First-principles data

r²SCAN predicts that an O atom (bonded to 2 In, 1 Ga and 1 Zn; 3.89 Å from the defect) at interstitial H (charge -1; as H on metal; nearest metals Ga at 1.5 Å, Zn at 2.3 Å, Ga at 2.5 Å, Ga at 2.9 Å and Zn at 3.0 Å) in InGaZnO4 (amorphous) (remark: such values missed their lab check; a learned potential made the glass; the structure isn't a minimum in HSE06; usually not the lowest form at this charge) has a ¹⁷O quadrupole coupling C_Q (eQV_zz/h) of 1.82 MHz and an EFG asymmetry parameter η of 0.89.